Computed values

compound, space group, method, modulus of rigidity (G) [GPa], elastic modulus [GPa]
Zn₄Ni₂Ti₅, Pbam, r²SCAN, 59, 153
LiOs2O6, P321, r²SCAN, 130, 325